Simulation summary

amorphous InGaZnO4 (a-InGaZnO4), Zn atom (neighbours O at 1.95, 1.97 and 2.00 Å; H at 1.63 Å; nearest metal Ga at 2.83 Å; 1.63 Å from the defect) at an O vacancy holding two H (charge 0; as two H on metals; the missing O was bonded to 1 In, 1 Ga and 1 Zn; nearest metals Ga at 1.8 Å, Zn at 2.2 Å, In at 2.3 Å, Zn at 2.8 Å and Ga at 3.6 Å) | LAK ΔSCF on r2SCAN geometries (remark: not checked against measurements; a learned potential made the glass; includes a lasting rearrangement of the glass) | core-level Zn 2p binding-energy shift (relative to its element's mean in the defect-free film) 0.17 eV